Simulation summary

rev-vdW-DF2//r2SCAN+rVV10 gives MoO2Cl2 adsorbed on AlN(10-10) with one NH2 on each top Al and one H on each top N (coverage 1.08 per nm², intact) (remark: not checked against measurements) an E_ads (negative for stable adsorption) of -1.36 eV.

LAK on r2SCAN geometries gives a Zn atom (bonded to 5 O at 1.97 to 2.41 Å) in amorphous In-Ga-Zn oxide (In:Ga:Zn = 1:1:4) (defect-free, quenched sample 6) (remark: such values missed their lab check; a learned potential made the glass) a ⁶⁷Zn NQCC (C_Q) of 17.3 MHz.

ωB97M-V/SMD//B3LYP-D4 predicts that the second transition state in the aqueous cleavage of the Si-B bond of SiH2(OH)-BH3⁻ (a cluster model of boron-doped silicon) by F⁻ with NH4⁺ (3 further explicit waters, etchant at 1 mol/L, its parts already together, direct path with no adduct; at this point: 2 H transfers) has a Wiberg bond index (WBI) for the Si-B bond to the departing group of 0.30, a q_IAO(central Si) of 1.25 e and an intrinsic atomic orbital (IAO) charge of the departing boron of -0.35 e.

r2SCAN+rVV10 gives tetragonal SrTiO3(001), SrO-ended, hydroxylated and restructured, bearing OH bridged between two Sr as well as lattice OH, with 6.6 OH nm⁻² replaced by Cl (1.21 nm² cell) (remark: a rebuilt layer, which a real surface needn't reach) a HOMO level of the slab's upper half relative to vacuum of -7.16 eV and a LUMO energy of the top half of the slab with respect to the vacuum level of -4.67 eV.

r2SCAN ΔSCF gives an O atom (neighbours Ga at 1.89 Å (which has 5 O), Zn at 1.90 Å (4 O), Zn at 1.94 Å (4 O); 3.25 Å from the defect) at an O vacancy holding two H (charge 0; as two H on metals; the missing O was bonded to 1 Ga and 3 Zn; nearest metals Zn at 1.6 Å, Ga at 2.0 Å, Zn at 2.2 Å, Zn at 2.3 Å and Ga at 3.3 Å) in non-crystalline Ga-Zn oxide of metal composition Ga:Zn = 1:5 (remark: not checked against measurements; a learned potential made the glass) an O 1s core-level binding energy shift relative to the O average in the defect-free film of -0.35 eV.

r2SCAN+rVV10//rev-vdW-DF2 predicts that the reaction SiN(CH3)2* + H* → HN(CH3)2* + Si* on Sc/Si-terminated ScSi(010) (axes c < a < b) (remark: the same calculation in rev-vdW-DF2 missed its lab check; a lower path, on which other bonds change too, may exist) has an activation energy Ea (reference: reactants adsorbed separately) of 1.96 eV.

PBEsol on r2SCAN geometries gives the recoil ejection of H from the surface of initially clean Cu(111) with 13.7 H atoms added per nm² (kick along the outward normal to the H atom, which has 3 H-Cu bonds to the surface and is outermost, 0.66 nm² cell at 0 K) (remark: the same calculation in r2SCAN missed its lab check on differences between elements' cohesive energies) an E_removal (neutral H to infinite separation, unrelaxed) of 2.77 eV.

TASK on r2SCAN geometries predicts that Cd-doped 3C-SiC (F-43m) with 3.12% of the Si sites substituted (1.5×10²¹ cm⁻³) (periodic array of neutral dopants, at the undoped r2SCAN lattice, no spin-orbit coupling) (remark: not checked against measurements) has a shift of the conduction band minimum on doping, referenced to the host atomic cores of 0.195 eV, a spectral weight retained by the conduction band edge of 93 %, a fraction of the conduction band edge state on cadmium of 3.9 % and an energy of the minority-spin conduction band edge relative to the majority-spin edge of 0.017 eV.

one-shot HSE06 on r2SCAN+rVV10 orbitals and geometries predicts that a free-standing (001) film of 6 cation layers cut from polar orthorhombic (Pca21) Hf0.5Zr0.5O2 (polar axis c, Hf and Zr in alternate planes, 1×2 cell, with 2 × (OH⁻ added on the positive face and H⁺ added on the negative face), doped with 2 Sm for Hf and 1 O vacancy per 53 Å² cell, dopants in the middle layers) (remark: not checked against measurements; the doped film is only metastable; sensitive to the arrangement of H; the k-mesh can miss a band edge; 4f levels left out) has an IP of the P+ surface of 7.56 eV, an ionization potential (IP) of the negative polar face of 7.75 eV, an electron affinity of the positive polar surface of 2.21 eV, a P− surface electron affinity of 2.40 eV and a calculated bandgap energy (counting any surface states) of 5.3 eV.

HSE06 predicts that a niobium–hydrogen defect pair (Nb_Zr–H_i) in monoclinic zirconia in P21/c (in its lowest form at each charge) (remark: the supercell may bias an open shell's anisotropy; not checked against measurements) has a defect level E(+1/0) − Ev, hydrostatic strain with ΔV/V₀ = -1.5% of 3.643 eV, a defect level E(+1/0) − Ev, hydrostatic strain with ΔV/V₀ = +1.5% of 3.689 eV, a Fermi level above EV at which the stable charge state changes between +1 and 0, with -2% biaxial strain in the (001) plane of 3.762 eV, a Fermi level above EV at which the stable charge state changes between +1 and 0, with +2% biaxial strain in the (001) plane of 3.628 eV, a Fermi level above EV at which the stable charge state changes between +1 and 0, at -1% strain under uniaxial stress along [100] of 3.669 eV and a Fermi level above EV at which the stable charge state changes between +1 and 0, at +1% strain under uniaxial stress along [100] of 3.640 eV.

RPBE on rescaled r2SCAN geometries gives a suspended (11-20)-oriented film, 0.32 nm in thickness, of palladium silicide in P-62m (5 atomic layers, unlike faces with the top one Pd-terminated and cut 0.44 Å above the next Pd layer, 300 K, current along [0001]) (remark: not checked against measurements) a width-normalised ballistic conductance for a chemical potential shift of +0.1 eV of 1.55 G₀/nm.

HISS + transition-state theory with a kT/h prefactor gives a Si dangling bond (backed by two Si and one O) near the interface of HfO2 on Si(001) (0.4 Å into the Si from interface 1, the upper (001) face of Si against HfO2, total charge 0, reaction: Si-H → bare Si + H in a nearby bond) (remark: one path at one site in one model; the same calculation in HSE06 missed its lab check) a log10(kf/s⁻¹) with zero-point energy correction at 125 °C of -25.3 and a log10(kf/s⁻¹) with zero-point energy correction at 400 °C of -9.5.

r2SCAN+rVV10 gives the band of the antisymmetric N-H stretch of NH2 bonded to Hf (one mode per cell) at the reacting site before the step N-Hf(NH2)(NEtMe)2* + NH3 → N-Hf(NH2)2(NEtMe)* + HNEtMe (earlier: Hf(NEtMe)4 binds at N-H and loses NEtMe as HNEtMe, then NH3 replaces the grafted group's NEtMe with NH2, releasing HNEtMe) on (0001)-oriented β-Si3N4 with 6.0 NH2 and 6.0 NH surface species per nm² (1.5 nm² cell) (remark: such values missed their lab check in r2SCAN+rVV10) an ω_harm of 3560 cm^-1, a ν_anh (Morse estimate) of 3400 cm^-1 and a ν̃_harm with H replaced by ²H of 2621 cm^-1.

rev-vdW-DF2 predicts that substitutional Pd at a top-layer Al site of the Al-terminated Al3Ta(110) surface has a height h of Pd above the top atoms of the bare surface of -0.04 Å, a Pd offset from the lattice site of 0.04 Å, a distance between Pd and the closest Al atom of 2.53 Å, a distance between Pd and the closest Ta atom of 2.88 Å, a net charge on palladium (Bader partitioning) of -1.61 e and a largest atomic displacement in the host lattice of 0.12 Å.

r2SCAN+rVV10 predicts that tantalum incorporated on the lead sublattice (Ta_Pb) in rock-salt lead selenide in Fm-3m has a QTAIM charge of the Ta atom with the defect in the +3 charge state of 1.97 e.

r2SCAN+rVV10 gives In/Au(100) (single adatom) (remark: this method missed its lab check on barriers) an Ed (hopping, easiest direction) of 0.426 eV and an activation energy for adatom exchange with a surface atom of 0.283 eV.